Calculated properties

## ruthenium deposition on Ru(10-11) via successive (η6-PhEt)Ru(η4-butadiene) and H₂ thermal ALD half-cycles, doses: 10 Pa for 2 s then 100 Pa for 10 s, with 5 s purges, PhEt: ethylbenzene
a mean-field microkinetic model on r2SCAN+rVV10//rev-vdW-DF2 (worse than guessing on published processes) results
remark: this model missed its lab check; the precursor already loosens a ligand as it lands; the model has no sink for the precursor's carbon, so any that stays limits growth; no growth of Ru, with solid C favoured; that may be false, as this functional puts deposition too far uphill; not yet steady
net Ru growth per cycle (100 °C): 0.0057 atoms/nm²

## corundum (Al₂O₃), Ta(Al), charge -3, spin 1/2, about C1 symmetry, nucleus: Al with 5 O at 1.82 to 2.10 Å, 2.52 Å from the atom with the most spin
HSE06 results
remark: this charge is never the stable one
quadrupole coupling eQVzz/h of ²⁷Al: -9.02 MHz
field-gradient asymmetry η: 0.50
net spin on the atom (in its Voronoi cell): 0.037 electrons
net s spin on the atom (in its PAW sphere): 0.008 electrons
net p spin on the atom (in its PAW sphere): 0.009 electrons
net d spin on the atom (in its PAW sphere): 0.004 electrons

## bare Mo(110), band of the bend of CH bonded to two C and Mo (the 5th highest in wavenumber of 6 such; one mode per cell) at the reacting site after the step aniline → NHPh* + H* (aniline dissociates at a bond to H), 1.1 nm² cell
r2SCAN+rVV10 results
remark: the product may have lower forms
share of the named motion in the band: 55 %

## gas-phase ligand exchange Ta((CH3)3CN)(N(CH3)2)3 + BCl3 → Ta((CH3)3CN)(N(CH3)2)2Cl + BCl2N(CH3)2
PW6B95-D3(BJ)//ωB97X-D3(BJ) results
remark: not checked against measurements
reaction enthalpy at 298 K: -160.6 kJ/mol

## AbbA BccB stacking of GaSe-type In₂SeTe (Te-In-In-Se from the bottom) on GaSe-type In₂SeTe (Se-In-In-Te from the bottom), sites lettered from the bottom, anions in capitals
optB86b-vdW results
remark: not checked against measurements
valence band maximum relative to the vacuum above: -5.666 eV
conduction band minimum relative to the vacuum above: -4.851 eV

## (100) surface of HfF₄ with one extra HfF₄ unit, reaction Hf(HCOO)2* + 2 F* → HfF2(HCOO)2(g) at the added Hf atom (originally bonded to 6 F), 1.52 nm² cell
RPBE//r2SCAN+rVV10 results
remark: not checked against measurements
desorption energy of the etch product: 0.23 eV

## BCl3 adsorbed on Si(111), with one F on each top Si atom, coverage 0.87 per nm², reacted: split into BFCl2 (with F from the surface, unbound) and Cl (on Si), 1 B-Cl bond opened
r2SCAN+rVV10 results
remark: not checked against measurements; an idealized termination; other products may be lower
reactive adsorption energy from the gas (negative if exothermic): -0.70 eV

## α-cristobalite SiO2(101) with 4.9 single silanols per nm², band of the symmetric Si-C stretch of CH3 bonded to Si (mixed with the symmetric Si-O stretch of O bonded to two Si; one mode per cell) at the reacting site before the step O-SiMe3* + MgCp2 → O-Mg(C5H5)* + Si(C5H5)Me3 (earlier: SiMe3(NMe2) binds at O-H and loses NMe2 as HNMe2), 1.6 nm² cell
r2SCAN+rVV10 results
remark: less sure, as it couples to atoms that were held
share of the named motion in the band: 72 %